r2SCAN+rVV10 run on hydroxylated wurtzite ZnO(0001), with 5.6 bridging OH per nm², reaction O-H* + O-Zn(OH)* → (O)2Zn* + H2O (condensation; following O-H* + ZnMe2 → O-ZnMe* + CH4 and then O-ZnMe* + H2O → O-Zn(OH)* + CH4; the grafted Zn is bonded to one O and one OH of the surface), 1.08 nm² cell (remark: may be largely strain; the polar slab has an unscreened field) finished: r(Zn-O), bond formed, in the product geometry = 1.92 angstrom